{"formula": "aqueous SiF₃-OSi(OH)₃ + H₃PO₄ reaction (Si–O cleavage, SiO₂ cluster model)", "case": "plus 6 explicit H2O, etchant conc. 1 M, proceeding associatively", "xc": "LC-ωPBE-D3(BJ)/SMD//B3LYP-D4", "remark": "this method missed its lab check", "Gibbs energy of the fourth transition state relative to the separated reactants (Si-O breaks and H transfer, 25 °C) [kJ/mol]": 39.5, "Gibbs energy of the product complex relative to the separated reactants (25 °C) [kJ/mol]": 18.2}
{"formula": "the aqueous cleavage of the Si-Ge bond of SiH2(GeH3)-GeH3 (a cluster model of SiGe) by HF2⁻", "case": "4 further explicit waters, etchant at 1 mol/L, associative path", "xc": "ωB97M-V/C-PCM//B3LYP-D4", "remark": "this method missed its lab check; in ωB97M-V/SMD it lies below a neighboring minimum, so is no barrier from that side", "Gibbs energy of the fourth transition state relative to the separated reactants (H transfer, 25 °C) [kJ/mol]": 59.5}
{"formula": "the aqueous cleavage of the Si-O bond of SiF3-OSi(OH)3 (a cluster model of SiO2) by water", "case": "4 further explicit waters, in pure water, associative path", "xc": "LC-ωPBE-D3(BJ)/SMD//B3LYP-D4", "remark": "this method missed its lab check", "Gibbs energy of the fourth transition state relative to the separated reactants (Si-O breaks, 25 °C) [kJ/mol]": 40.2, "Gibbs energy of the product complex relative to the separated reactants (25 °C) [kJ/mol]": 16.6}
{"formula": "Si–N bond cleavage in Si(CH₃)(NH₂)₂-NHSiH₃ (a cluster model of SiCN) by H₂F₃⁻ in aqueous solution", "case": "plus 3 explicit H2O, etchant conc. 1 M, proceeding associatively", "xc": "ωB97M-V/C-PCM//B3LYP-D4", "remark": "this method missed its lab check; in ωB97M-V/SMD it lies below a neighboring minimum, so is no barrier from that side", "Gibbs energy of the fourth transition state relative to the separated reactants (H transfer, 25 °C) [kJ/mol]": -7.6}
{"formula": "Si-O acid hydrolysis step in wet etching of Ga silicate with aqueous H₃O⁺ (cluster model SiF₃-OGa(OH)₂(H₂O))", "case": "plus 3 explicit H2O, etchant conc. 1 M, proceeding associatively", "xc": "LC-ωPBE-D3(BJ)/SMD//B3LYP-D4", "remark": "this method missed its lab check; includes the metal's uptake of water; the metal may hold too few waters; forms with a further bridge, which can be much lower, were left out", "Gibbs energy of the fourth transition state relative to the separated reactants (Si-O breaks and H transfer, 25 °C) [kJ/mol]": 30.0, "Gibbs energy of the product complex relative to the separated reactants (25 °C) [kJ/mol]": -4.8}
{"formula": "the aqueous cleavage of the Si-O bond of SiF3-OAl(OH)3⁻ (a cluster model of a silicate of Al) by F⁻", "case": "3 further explicit waters, etchant at 1 mol/L, associative path", "xc": "r2SCAN-D4/SMD//B3LYP-D4", "remark": "this method missed its lab check; continuum solvation is poor at so high a charge; includes the metal's uptake of water; the metal may hold too few waters; forms with a further bridge, which can be much lower, were left out", "Gibbs energy of the fourth transition state relative to the separated reactants (Si-O breaks, 25 °C) [kJ/mol]": 34.2, "Gibbs energy of the product complex relative to the separated reactants (25 °C) [kJ/mol]": 7.8}
{"formula": "H₃PO₄-aided aqueous reaction of water with the SiCN model cluster SiF₃-NHCH₃ that breaks the Si–N bond", "case": "plus 3 explicit H2O, etchant conc. 1 M, proceeding associatively", "xc": "PBE0-D3(BJ)/SMD//B3LYP-D4", "remark": "this method missed its lab check", "Gibbs energy of the fourth transition state relative to the separated reactants (Si-O breaks and H transfer, 25 °C) [kJ/mol]": -9.7, "Gibbs energy of the fourth intermediate relative to the separated reactants (adduct, 25 °C) [kJ/mol]": -52.2, "Gibbs energy of the fifth transition state relative to the separated reactants (Si-N breaks, 25 °C) [kJ/mol]": -2.7, "Gibbs energy of the product complex relative to the separated reactants (25 °C) [kJ/mol]": -72.3}
{"formula": "Si–N bond scission by N(CH₃)₄⁺/OH⁻ in water for the Si(NH₂)(OH)₂-N(SiH₃)₂ cluster model of silicon nitride", "case": "3 additional explicit water molecules, 1 M preassociated etchant, associative pathway", "xc": "PBE0-D3(BJ)/SMD//B3LYP-D4", "remark": "this method missed its lab check", "Gibbs energy of the fourth transition state relative to the separated reactants (Si-N breaks and H transfer, 25 °C) [kJ/mol]": 40.6, "Gibbs energy of the product complex relative to the separated reactants (25 °C) [kJ/mol]": -36.1}
{"formula": "aqueous Si(OSiH₃)₃-OH + NH₃ reaction (Si–O cleavage, SiO₂ cluster model)", "case": "plus 3 explicit H2O, etchant conc. 1 M, proceeding associatively", "xc": "PBE0-D3(BJ)/SMD//B3LYP-D4", "remark": "this method missed its lab check", "Gibbs energy of the fourth transition state relative to the separated reactants (Si-O breaks, 25 °C) [kJ/mol]": 101.0, "Gibbs energy of the product complex relative to the separated reactants (25 °C) [kJ/mol]": 68.3}